{"formula": "wurtzite GaN", "sg": "#186", "case": "vacancy–oxygen defect pair (V_N–O_N), charge +1, spin 1/2, about Cs symmetry, nucleus: Ga with 3 N at 1.94 to 1.98 Å, 2.91 Å from the atom with the most spin", "xc": "DD-PBE0 on HSE06 geometries", "⁶⁹Ga quadrupolar coupling constant C_Q [MHz]": 33.5, "spin density integrated over the atom's Voronoi cell [electrons]": 0.054}
{"formula": "monoclinic Ga2O3", "case": "technetium substituting for gallium, charge +2, spin 1, on the Ga site with 6 O at a mean 2.00 Å, about C1 symmetry, nucleus: Ga with 6 O at 1.91 to 2.16 Å, 3.13 Å from the atom with the most spin", "xc": "HSE", "⁶⁹Ga quadrupolar coupling constant C_Q [MHz]": 20.9, "electric field gradient asymmetry parameter": 0.54, "spin density integrated over the atom's Voronoi cell [electrons]": 0.010, "s-orbital spin population in the atom's PAW sphere [electrons]": 0.005, "N_p↑ − N_p↓ in the atom's PAW sphere [electrons]": 0.005, "atomic d spin population ρ_d (PAW sphere) [electrons]": 0.002}